Computed values

According to PW6B95-D3(BJ)//ωB97X-D3(BJ), the reaction of RuOF4 with SiHCl3 to form RuO(SiCl3)F3 and HF in the gas phase (remark: not checked against measurements; a species has a lower, rearranged form) has a reaction enthalpy at 298 K of -94.4 kJ/mol.
According to r2SCAN+rVV10, the added Mo atom (originally bonded to 4 Mo) carrying 6 CO on Mo(110) with a single adatom (1.75 nm² cell) (remark: a state may be metastable) has a length of the Mo atom's shortest bond to the surface of 2.83 Å and a number of the Mo atom's remaining bonds to the surface of 3.
At the rev-vdW-DF2 on r2SCAN+rVV10 geometries level, the reaction Hf-O + H2 → Hf-H + H-O of one molecule with one Hf-O bond in Hf2Si2O5N2 (amorphous) (at one 2.11 Å bond picked as typical, with the attacked Hf bonded to 4 O and 2 N, and the leaving O to 1 Si and 2 Hf at angles of 97° and 100° to the bond) (remark: barely checked against measurements; a learned potential made the glass; other bonds change too; probably about 0.2 eV too low, to judge by coupled cluster on molecules; the search is unsure in glasses with a metal) shows a transition-state energy (relative to the free gas and the empty glass) of 2.48 eV.
According to PBEsol ΔSCF on r2SCAN geometries, As on Ga's site next to B on Ga's site in zinc-blende GaAs (F-43m) (charge 0, atom: B with 4 As at 2.10 to 2.18 Å, part of the defect) (remark: such values missed their lab check, which had only other elements; one k-point can split like atoms by about 0.3 eV) has a core-level B 1s binding-energy shift (relative to B on Ga's site at charge 0) of -0.23 eV.
At the RPBE//rev-vdW-DF2 level, the reaction CoCl2* → CoCl* + Cl* on Al/Co-terminated CoAl(110) precovered with 5.5 C2H5 per nm² (0.91 nm² cell) (remark: the layer rearranges into a higher form than its reference, and a lower one may exist; the saddle has no imaginary mode on a rigid slab; the search may have missed a lower arrangement of the layer; the top lies below the separated reactants or products) shows an activation barrier from the adsorbed reactant of -0.16 eV.
According to r2SCAN meta-GGA, an O atom (bonded to 2 In and 1 Ga at 1.84 to 2.15 Å) in amorphous In-Ga-Zn-O (In:Ga:Zn = 3:2:1) (defect-free, quenched sample 4) (remark: such values missed their lab check; a learned potential made the glass) has a quadrupole coupling C_Q of ¹⁷O of 5.21 MHz and a field-gradient asymmetry η of 0.50.
According to r2SCAN meta-GGA, an O atom (neighbours Zn at 1.92 Å (which has 3 O), Zn at 1.99 Å (3 O), Zn at 2.01 Å (4 O), Zn at 2.09 Å (4 O); 2.86 Å from the defect) at an O vacancy holding one H (charge -1; as H on metal; the missing O was bonded to 1 Ga and 2 Zn; nearest metals Ga at 1.8 Å, Zn at 1.9 Å, Zn at 2.5 Å, Ga at 2.9 Å and Zn at 3.4 Å) in amorphous In-Ga-Zn-O (In:Ga:Zn = 1:3:6) (remark: not checked against measurements; a learned potential made the glass; it may ionize in a larger cell; metals trap two of the electrons, and in HSE06 such forms are almost never as stable as charge +1; without the cell's charged background, about 0.2 eV higher per unit of positive charge; with the core hole its sign may differ) has an initial-state O 1s binding-energy shift (relative to its element's mean in the defect-free film) of 0.33 eV and an initial-state O 1s binding-energy shift (relative to the same atom without the defect) of 0.33 eV.
At the rev-vdW-DF2 level, N2H4/Ru(10-15) with 1.8 EtCp nm⁻² preadsorbed (1.69 nm² cell) (remark: this method missed its lab check on clean surfaces) shows an adsorption energy (negative if bound) of -1.47 eV.